First-principles data

Ni-substituting Mg at the [001] symmetric tilt Σ5 (310) grain boundary in CsCl-type NiAl, one solute atom per 0.78 nm² by PBEsol (remark: not checked against measurements) -> E_seg,min (from a substitutional site in bulk NiAl, negative if bound) -1.16 eV